First-principles data

According to r²SCAN+rVV10, C4H10Cl4MoO2 in Cc has a net magnetization of 0.1 μ_B/atom. At the r²SCAN level, Zr3C2S in P63/mmc shows a calculated energy gap of 0.0 eV. At the r²SCAN level, intermetallic Mg3Ag4Al2 in C2/m shows an Ag 4d electron count per atom (filled states) of 9.8, an Ag 4d-band center vs. EF (occupied states) of -5.71 eV, an Al 3p electron count per atom (filled states) of 2.9 and an Al 3p-band center vs. EF (occupied states) of -3.34 eV. At the r²SCAN+rVV10 level, C6H8K2O8 in P21/c shows an E_form of -1.0 eV per atom. At the r²SCAN level, intermetallic Sc2Ni3Rh in R-3m shows a Vzz at the Sc nucleus of 0.76 ×10²¹ V/m², an EFG asymmetry parameter η at the Sc site of 0.00, a Sc NQCC (absolute value) of 4.02 MHz, a Sc NQR frequency ν_NQR (highest line) of 0.862 MHz, a Vzz at the Ni nucleus of -3.39 ×10²¹ V/m² and an EFG asymmetry parameter η at the Ni site of 0.28. At the r²SCAN level, the iridium cadmium hydride Ir2Cd3H12 in P1 shows an average net Bader charge per Ir atom of 0.06 e, an average net Bader charge per Cd atom of 0.97 e and an average net Bader charge per H atom of -0.25 e. At the r²SCAN level, Sr2NiCu3As4 in P-4m2 shows a reflectivity (450 nm) of 36 %, a reflectivity (550 nm) of 26 %, a reflectivity (633 nm) of 51 % and a reflectivity (650 nm) of 53 %. At the r²SCAN+rVV10 level, C15H10N4O2 in P-1 shows a Bader volume averaged over C sites of 9.6 Å^3, a Bader volume averaged over H sites of 6.2 Å^3, a Bader volume averaged over O sites of 19.0 Å^3 and a Bader volume averaged over N sites of 12.6 Å^3. According to r²SCAN, Sc5Cr2C7 in Cmmm has an average net Bader charge per Sc atom of 1.66 e, an average net Bader charge per Cr atom of 0.90 e and an average net Bader charge per C atom of -1.44 e. According to r²SCAN, Zn2MgTeO6 in C2/c has an effective electron mass at 10° to the a* axis of 0.32 m_0, an electron effective mass along the b axis of 0.35 m_0 and an electron effective mass in a direction tilted 10 degrees from the c axis of 0.42 m_0. According to r²SCAN+rVV10, BaSb2S4 in Cmcm has a ratio of bulk modulus to shear modulus of 2.40, a speed of sound (longitudinal) of 4.50 km s⁻¹, a shear sound velocity of 2.33 km s⁻¹, an average acoustic velocity of 2.60 km s⁻¹, a Debye temperature TD of 263 K and a minimum lattice thermal conductivity of 0.58 W/(m K). At the r²SCAN+rVV10 level, CmSb3S6 in P21/m shows a mean Bader volume per curium atom of 18.7 Å^3, a Bader volume averaged over Sb sites of 23.2 Å^3 and a Bader volume averaged over S sites of 26.5 Å^3. At the r²SCAN level, RhBaBN in P4/nmm shows a Vzz at the B nucleus of -2.22 ×10²¹ V/m², an EFG asymmetry parameter η at the B site of 0.00, a B NQCC (absolute value) of 2.18 MHz, a B NQR frequency ν_NQR (highest line) of 1.09 MHz, a Vzz at the N nucleus of -2.00 ×10²¹ V/m² and an EFG asymmetry parameter η at the N site of 0.00. At the r²SCAN level, the scandium titanium gallium nitride Sc4Ti2Ga3N3 in C2/c shows a Ga 4p electron count per atom (filled states) of 2.4, a Ga 4p-band center vs. EF (occupied states) of -2.39 eV, a N 2p electron count per atom (filled states) of 4.2 and a N 2p-band center vs. EF (occupied states) of -4.56 eV. At the r²SCAN level, the magnesium tin fluoride MgSnF4 in C2/c shows a calculated spin-orbit-corrected direct band-gap energy of 3.75 eV. According to r²SCAN+rVV10, the thallium copper tantalum sulfide Tl3Cu3Ta2S8 in C2 has a mean atomic volume of 24 Å³/atom.